DFT results

We ran LC-ωPBE-D3(BJ)/SMD//B3LYP-D4 on the aqueous cleavage of the Si-O bond of Si(CH3)(OH)2-OSiH3 (a cluster model of a low-k organosilicate) by water (1 further explicit water, in pure water, an alternative to the lowest path found, associative path) (remark: this method missed its lab check) and found that its Δ‡G at 25 °C (greatest increase from the reactants or any preceding local minimum) is 129.0 kJ mol⁻¹. When wurtzite GaN with Li on 16.7% of the cation sites and Ta on 16.7% of the cation sites (stress-free, one quasi-random Ga32Li8Ta8N48 cell) is calculated with r²SCAN (remark: the same calculation in HSE06 missed its lab check), the calculated E_g (counting any defect levels) is 0.68 eV.